Ni2Cu3Pt3Al2 (space group Pm)
functional: DFT (r2SCAN)
remark: doubtful: the result may have an error that comes from the set-up or the analysis
mean first-shell distance at the Pt site: 2.714 Å